{"compound": "scission of surface-bound CH3CH(CH2)NC(CH2)NC(CH3)CH3 into surface-bound CH3CH(CH2)NC(CH2)N and CH3CCH3 on the Ni/Si termination of NiSi(111)", "method": "rev-vdW-DF2", "remark": "not checked against measurements; the surface itself rearranges", "ΔrE for separately adsorbed species [eV]": -0.35}
{"compound": "low quartz (SiO2)", "system": "S(O)–V(O) complex, total magnetic moment 1 μB for q = +1 and 0 μB for q = 0, metastable configuration at q = +1", "method": "r2SCAN", "remark": "one charge is never the lowest (negative U); such barriers missed their lab check, and real ones can be far lower", "ΔEb for hole capture, q = 0 (classical, from potential energy curves along the configuration coordinate) [eV]": 0.00, "Marcus activation energy for hole capture by the defect in charge state 0 [eV]": 0.00}
{"compound": "clean Mo(110)", "system": "reaction MoCp2H2 → C10H11Mo* + H* (by C-H scission; MoCp2H2 = bis(cyclopentadienyl)dihydridomolybdenum) at a full inhibitor layer of acetic acid (bound by AcOH → C2H3O* + O* + ½ H2; 3.9 per nm²), less one molecule per cell,, 1.54 nm² of surface per supercell", "method": "r²SCAN+rVV10", "remark": "the inhibitors move aside, over an unknown barrier", "dTS(C–H), reacting atoms [angstrom]": 1.47, "dTS(H–Mo), reacting atoms [angstrom]": 2.72, "dTS(C–Mo), reacting atoms [angstrom]": 2.53}
{"compound": "the gas-phase dissociative electron attachment e⁻ + WFCl2 → WFCl⁻ + Cl", "method": "CCSD(T)//ωB97X-D3(BJ)", "remark": "not checked against measurements; a ground state's spin is unsure", "thermodynamic threshold energy at 0 K [eV]": 2.50}
{"compound": "TiSi2", "space_group": "Fddd", "system": "point defect Ir(Ti), a shortest, b intermediate, c longest", "method": "LAK + defect scattering theory", "remark": "not checked against measurements", "Δρ0,avg/c in the dilute limit [μΩ cm per at.%]": 29.9}
{"compound": "Y-doped layered hexagonal Al0.67Sc0.33N (8.33% of cation sites, layers held flat)", "system": "on a wurtzite-phase (0001) template at +3% epitaxial strain, single quasirandom Al28Sc16Y4N48 supercell", "method": "PBEsol", "remark": "not checked against measurements", "cell length a [angstrom]": 3.433, "c [angstrom]": 4.418}
{"compound": "CH3N(CH3)CH2C(CH3)O on Ni-terminated delta-Ni2Si(100) (axes b < a < c)", "method": "r²SCAN+rVV10//rev-vdW-DF2", "remark": "the same calculation in rev-vdW-DF2 missed its lab check", "Ead (negative = bound) [eV]": -2.35, "formation energy w.r.t. CH4(g) + H2O(g) + NH3(g) + H2(g) [eV]": 3.76}
{"compound": "diamond cubic Si", "system": "Pt(Si)–Sn(Si) complex, overall spin moment 0 μB when the defect charge is +2, 1 μB when it is +1", "method": "r2SCAN", "remark": "one charge would lose its carrier to a band; such barriers missed their lab check, and real ones can be far lower", "Marcus barrier for electron capture in charge state +2 [eV]": 1.63, "ΔEb for hole capture, q = +1 (classical, from potential energy curves along the configuration coordinate) [eV]": 0.07, "Marcus activation energy for hole capture by the defect in charge state +1 [eV]": 0.07}
{"compound": "added Na atom in a-Y2Si2O7", "system": "charge state q = +1, arithmetic mean over cells", "method": "r2SCAN", "remark": "not checked against measurements; a learned potential made the glass; a lower path may be missing", "effective migration barrier over 10 Å, measured from the lowest site [eV]": 2.66}
{"compound": "gas-phase cleavage of ScCl2(SH)⁺ into ScCl2 and SH with charge retention on SH", "method": "ωB97M-V//ωB97X-D3(BJ)", "remark": "not checked against measurements", "reaction energy for dissociation at 0 K [eV]": 4.63}
{"compound": "gas-phase ion-pair formation e⁻ + Cu(acac)(PH3) → Cu(acac)⁻ + PH3⁺ + e⁻", "system": "acac: acetylacetonato", "method": "PBE0-D3(BJ)//ωB97X-D3(BJ)", "remark": "not checked against measurements", "thermodynamic threshold energy at 0 K [eV]": 10.74}
{"compound": "low-density amorphous InGaZnO4 (5.53 g/cm³)", "system": "O atom (bonded to 1 In, 1 Ga and 2 Zn; to 1 In, 1 Ga and 1 Zn without the defect; 3.41 Å from the defect) at interstitial H (charge +1; as a hydroxyl; nearest metals Ga at 2.3 Å, Zn at 2.6 Å, Zn at 2.9 Å, Zn at 3.6 Å and Zn at 3.6 Å)", "method": "HSE06 on r²SCAN geometries", "remark": "such values missed their lab check; a learned potential made the glass; includes a lasting rearrangement of the glass", "C_Q(¹⁷O) [MHz]": -3.02}
{"compound": "an O vacancy near the interface of amorphous HfO2 on amorphous SiO2", "system": "0.8 Å into the amorphous SiO2 from interface 1, total charge +2, reaction: H in the O vacancy + H on a nearby anion → the vacancy + H2", "method": "r2SCAN", "remark": "one path at one site in one model; an end point may not be fully relaxed; may include a change elsewhere in the stack; more than one step, with one saddle converged; the path dips below its start; the reactants have a lower arrangement; the products have a lower arrangement; only H's modes are counted; not checked against measurements", "vibrational zero-point term in the forward activation barrier for ¹H [eV]": -0.148, "ZPE correction to the forward barrier (D) [eV]": -0.105, "change in reverse barrier height due to zero-point energy, H case [eV]": 0.046, "zero-point energy correction to the reverse barrier for deuterium [eV]": 0.033, "ΔZPE of reaction for H [eV]": -0.194, "reaction ZPE change, products minus reactants, with D [eV]": -0.137}
{"compound": "rutile TiO2 codoped with 1 Al_Ti and 1 Ta_Ti per 8 f.u.", "system": "lowest-energy configuration found, (101) film coherently strained to SnO2, space group P1, ideal rutile axes", "method": "r²SCAN+rVV10", "remark": "not checked against measurements; for one orientation of the dopants; undoped rutile TiO2 comes out much too soft; includes local shifts around the defects", "polar displacement parallel to a averaged over titanium sites [angstrom]": 0.031, "average polar displacement of Ti along b [angstrom]": 0.013, "site-averaged Ti polar displacement δc [angstrom]": 0.013}
{"compound": "β-Ga2O3", "space_group": "C2/m", "system": "C on O's site next to a vacancy of O, charge -2, on the O site with 3 Ga at 1.84 to 1.94 Å and the O site with 4 Ga at 1.87 to 2.07 Å, atom: O with 4 Ga at 1.82 to 2.27 Å, 2.8 Å from the defect", "method": "r2SCAN", "QTAIM atomic charge of O in the ground state [e]": -1.32, "Δq_Bader(O) relative to the pristine bulk [e]": -0.01}
{"compound": "clean W(100)", "system": "one impact of a neutral 15 eV He atom, normal impact, aim point at in-plane distances of 1.81 and 1.89 Å from two outermost-layer W atoms, sample at 0 K, depths referenced to the topmost host atom, negative outward", "method": "r²SCAN molecular dynamics", "remark": "one trajectory, not a mean", "nearest-neighbor distance dNN of the projectile at 0.5 fs [angstrom]": 3.52, "nearest-neighbor distance dNN of the projectile at 2.9 fs [angstrom]": 2.98, "nearest-neighbor distance dNN of the projectile at 5.4 fs [angstrom]": 2.50, "nearest-neighbor distance dNN of the projectile at 7.8 fs [angstrom]": 2.10, "nearest-neighbor distance dNN of the projectile at 10.4 fs [angstrom]": 1.86, "nearest-neighbor distance dNN of the projectile at 13.2 fs [angstrom]": 1.72}